Computed values

## TiTa (space group Cmmm), (100) surface, 9.3 Å film
r²SCAN+SOC results
remark: doubtful: the cells may differ in a second way, such as a distortion that only some of them made, so their differences needn't come from the stated change
average DOS within approximately ±0.2 eV of the Fermi level: 1.528 states/eV per atom